ωB97X-D3(BJ) gives the MoHCl3 + SiH4 → MoH2Cl2 + SiH3Cl ligand-exchange transition state in the gas phase (triplet pathway) a breaking molybdenum–chlorine bond distance of 2.39 Å, a MBO of the breaking Mo–Cl bond of 0.65, a breaking silicon–hydrogen bond distance of 1.74 Å, a MBO of the breaking Si–H bond of 0.37, an interatomic distance R(Mo-H) of the incipient bond of 1.74 Å and a BO_Mayer(Mo–H) of the forming bond of 0.52. r²SCAN on HSE06 geometries gives a Nb-on-Zr substitution adjacent to interstitial H in monoclinic ZrO2 (charge -1, spin 1/2, about C1 symmetry, nucleus: Zr with 7 O at 2.07 to 2.27 Å, 3.53 Å from the atom with the most spin) a Voronoi spin population of the atom of 0.006 electrons. DFT-HSE06 predicts that P on Te's site in ZnTe (F-43m) (in its lowest form at each charge) (remark: not checked against measurements) has a principal value of the isotropic elastic dipole tensor, P, for q = -1 and EF = E_VBM (positive = expansive) of -6.2 eV. harmonic transition-state theory on r²SCAN+rVV10//rev-vdW-DF2 predicts that the reaction MoCl5* + SiI3* → MoCl4* + SiClI3* on Si-terminated Mo5Si3(110) (remark: the same calculation in rev-vdW-DF2 missed its lab check on barriers; the saddle has no imaginary mode on a rigid slab; further bonds break past the saddle) has a log10 k_fwd (s⁻¹ per site, unit coverages) at 200 °C of 3.4, a log10 k_fwd (s⁻¹ per site, unit coverages) at 300 °C of 4.9 and a log10 k_fwd (s⁻¹ per site, unit coverages) at 400 °C of 6.0.